DFT results

Q: What does ωB97M-V//ωB97X-D3(BJ) give for dissociative electron capture by gaseous VI₃ to give VI₂ + I⁻ (remark: not checked against measurements)?
A: The thermodynamic energy threshold E_thr at 0 K is -1.11 eV.

Q: What does PBE0-D3(BJ)//ωB97X-D3(BJ) give for the dissociative attachment process e + WSCl₂ → S + WCl₂⁻ in the gas phase (remark: not checked against measurements; a ground state's spin is unsure)?
A: The thermodynamic energy threshold E_thr at 0 K is 3.73 eV.

Q: What does B2GP-PLYP-D3(BJ)//ωB97X-D3(BJ) give for dissociative electron attachment to gas-phase ScI₂(OH) forming OH⁻ and ScI₂ (remark: not checked against measurements)?
A: The thermodynamic energy threshold E_thr at 0 K is 3.84 eV.

Q: What does r2SCAN-D4//ωB97X-D3(BJ) give for the gas-phase dissociative ionization e⁻ + Si(nBu)F3 → SiF3 + nBu⁺ (rearranged) + 2 e⁻ (remark: not checked against measurements)?
A: The thermodynamic energy threshold E_thr at 0 K is 10.98 eV.

Q: What does PBE0-D3(BJ)//ωB97X-D3(BJ) give for the gas-phase electron-impact dissociative ionization NOI + e⁻ → I⁺ + NO + 2e⁻ (remark: not checked against measurements)?
A: The thermodynamic energy threshold E_thr at 0 K is 11.10 eV.

Task: estimate the PBE0-D3(BJ)//ωB97X-D3(BJ) result for the gas-phase ion-pair formation e⁻ + MeCp → C6H6⁺ (SMILES CC1=CC=C[C]1) + H⁻ + e⁻ (parent molecule: methylcyclopentadienyl radical) (remark: not checked against measurements; a ground state's spin is unsure).
Answer: thermodynamic energy threshold E_thr at 0 K 12.20 eV

Q: What does r2SCAN-D4//ωB97X-D3(BJ) give for the gas-phase electron-impact dissociative ionization CF₂I₂ + e⁻ → F⁺ + CFI₂ + 2e⁻?
A: The thermodynamic energy threshold E_thr at 0 K is 22.12 eV.

Task: estimate the r2SCAN-D4//ωB97X-D3(BJ) result for the gas-phase reaction e + WH₆ → WH₅⁺ + H + 2e with rearrangement of the fragment ion (remark: not checked against measurements).
Answer: thermodynamic energy threshold E_thr at 0 K 11.29 eV

Q: What does PBE0-D3(BJ)//ωB97X-D3(BJ) give for the gas-phase dissociative ionization e⁻ + Ru(acac)2(CO) → Ru(acac)(CO)⁺ + acac + 2 e⁻ (acac: acetylacetonato) (remark: not checked against measurements)?
A: The thermodynamic energy threshold E_thr at 0 K is 10.85 eV.

Q: What does PBE0-D3(BJ)//ωB97X-D3(BJ) give for the gas-phase dissociative ionization e⁻ + Se(OH)(OEt) → Se(OEt) + OH⁺ + 2 e⁻ (remark: not checked against measurements)?
A: The thermodynamic energy threshold E_thr at 0 K is 15.74 eV.

Task: estimate the ωB97M-V//ωB97X-D3(BJ) result for the gas-phase ion-pair formation e⁻ + CH2NH2 → CH2=NH⁺ + H⁻ + e⁻ (parent molecule: aminomethyl radical) (remark: not checked against measurements).
Answer: thermodynamic energy threshold E_thr at 0 K 10.67 eV

Task: estimate the PBE0-D3(BJ)//ωB97X-D3(BJ) result for the gas-phase dissociative electron attachment e⁻ + Ga(OEt) → Ga⁻ + OEt (remark: not checked against measurements; an atom's spin-orbit lowering may be too small; a structure keeps a stray imaginary mode).
Answer: thermodynamic energy threshold E_thr at 0 K 3.54 eV

Task: estimate the PBE0-D3(BJ)//ωB97X-D3(BJ) result for the gas-phase ion-pair formation e⁻ + AlMe2(NH2) → AlMe(NH2)⁺ + CH3⁻ + e⁻ (remark: not checked against measurements).
Answer: thermodynamic energy threshold E_thr at 0 K 9.96 eV

Q: What does r2SCAN-D4//ωB97X-D3(BJ) give for the gas-phase dissociative ionization e⁻ + SeCl(SMe) → Se(SMe) + Cl⁺ + 2 e⁻ (remark: not checked against measurements)?
A: The thermodynamic energy threshold E_thr at 0 K is 15.40 eV.

Task: estimate the ωB97M-V//ωB97X-D3(BJ) result for the gas-phase dissociative electron attachment e⁻ + BMe2(NCO) → BMe2⁻ + NCO (remark: not checked against measurements).
Answer: thermodynamic energy threshold E_thr at 0 K 5.84 eV

Task: estimate the B2GP-PLYP-D3(BJ)//ωB97X-D3(BJ) result for the Mo(NH₂)⁺ + NH₂⁻ channel in the electron-impact ion-pair dissociation of gas-phase Mo(NH₂)₂ (remark: not checked against measurements).
Answer: thermodynamic energy threshold E_thr at 0 K 9.75 eV

Task: estimate the B2GP-PLYP-D3(BJ)//ωB97X-D3(BJ) result for the gas-phase dissociative ionization e⁻ + TaCl3(OEt) → TaCl2(OEt)⁺ + Cl + 2 e⁻ (remark: not checked against measurements).
Answer: thermodynamic energy threshold E_thr at 0 K 11.01 eV

Q: What does r2SCAN-D4//ωB97X-D3(BJ) give for the FeI(CO)₃⁻ + CO⁺ ion-pair channel of gas-phase FeI(CO)₄ under electron impact (remark: not checked against measurements; the double hybrid and the other functionals disagree; a ground state's spin is unsure)?
A: The thermodynamic energy threshold E_thr at 0 K is 12.25 eV.

Task: estimate the ωB97M-V//ωB97X-D3(BJ) result for the gas-phase ion-pair formation e⁻ + NHtBu → NtBu⁺ (rearranged) + H⁻ + e⁻ (parent molecule: tert-butylaminyl radical) (remark: not checked against measurements).
Answer: thermodynamic energy threshold E_thr at 0 K 8.88 eV

Task: estimate the PBE0-D3(BJ)//ωB97X-D3(BJ) result for gas-phase Ni(CO)₂(N₂)⁺ production via e⁻ + Ni(CO)₃(N₂) → Ni(CO)₂(N₂)⁺ + CO + 2e⁻ (remark: not checked against measurements; the double hybrid and the other functionals disagree).
Answer: thermodynamic energy threshold E_thr at 0 K 8.64 eV

Q: What does B2GP-PLYP-D3(BJ)//ωB97X-D3(BJ) give for dissociative electron capture by gaseous PbF₃ to give PbF₂ + F⁻ (remark: not checked against measurements)?
A: The thermodynamic energy threshold E_thr at 0 K is -2.07 eV.

Task: estimate the CCSD(T)//ωB97X-D3(BJ) result for dissociative electron capture by gaseous CHF₂Cl to give CF₂Cl + H⁻ (remark: not checked against measurements).
Answer: thermodynamic energy threshold E_thr at 0 K 3.61 eV

Q: What does ωB97M-V//ωB97X-D3(BJ) give for the gas-phase dissociative electron attachment e⁻ + MeNHNH2 → NH2NHCH2⁻ (as loosely held pieces) + H (parent molecule: methylhydrazine) (remark: not checked against measurements)?
A: The thermodynamic energy threshold E_thr at 0 K is 2.53 eV.

Task: estimate the PBE0-D3(BJ)//ωB97X-D3(BJ) result for the gas-phase dissociative electron attachment e⁻ + SnEt3Cl → SnEt3 + Cl⁻ (remark: not checked against measurements).
Answer: thermodynamic energy threshold E_thr at 0 K 0.73 eV